At the r2SCAN+rVV10 level, an isolated HfO2(111) slab of 5 cation planes built from the cubic P-43m phase (H2O adsorbed on both faces, 4 per 44 Å² on each) (remark: this method missed its lab check; the film left that phase as it relaxed, and what it became depends on the search; the bare film was held to its symmetry) shows a binding energy per adsorbed H2O relative to the pristine film (negative for favorable binding) of -1.284 eV. At the r2SCAN on r2SCAN+rVV10 geometries level, a freestanding (101)-oriented Hf0.5Zr0.5O2 thin film 8 cation layers thick, cut from the ferroelectric orthorhombic Pca2_1 phase (P ∥ c, alternating Hf/Zr planes, 1 H2O(ads)/37 Å² on each face) (remark: the same calculation in r2SCAN+rVV10 missed its lab check; includes the effect of the field from its faces' net charge; it may have no barrier to the lower form; only metastable) shows a binding energy per adsorbed H2O relative to the pristine film (negative for favorable binding) of -2.337 eV. At the r2SCAN+rVV10 level, a freestanding (011)-oriented ZrO2 thin film 8 cation layers thick, cut from the ferroelectric orthorhombic Pca2_1 phase (polar axis along c, N-for-O substitution on the positive face and H⁺ adsorption on the negative face, 1 of each per 38 Å² cell) (remark: not checked against measurements; rough, as the bare film leaves this phase) shows a ΔE per added surface charge pair vs. the bare slab (NH3 consumed, H2O released, ΔE < 0 is favorable) of 2.186 eV.